{"formula": "water-solvated [Pb(C2H4NO2)(OH)(H2O)] complex", "case": "seesaw, singlet, ligand bound by 1 amine N and 1 carboxyl O; ligand, in any protonation state: glycinate", "xc": "B3LYP-D4/C-PCM with 12 explicit outer waters", "mean bond length from Pb to the ligand's amine N [Å]": 2.497, "mean bond length from Pb to the ligand's carboxyl O [Å]": 2.510, "mean bond length from Pb to hydroxide [Å]": 2.273, "mean bond length from Pb to water [Å]": 2.624, "number of hydrogen bonds donated to the outer waters": 4, "number of hydrogen bonds accepted from the outer waters": 5}